Calculations on gaseous WOCl4(C2H4)⁻ (doublet, anion of: tetrachloro(ethylene)oxotungsten) with ωB97X-D3(BJ) yield a Hirshfeld spin population on each Cl atom of 0.06 and a Hirshfeld spin population on the ethylene ligand of 0.00.

With ωB97X-D3(BJ), we obtain for gaseous WSCl3⁻ (triplet, anion of: trichlorosulfidotungsten) a Hirshfeld spin population on each Cl atom of 0.12.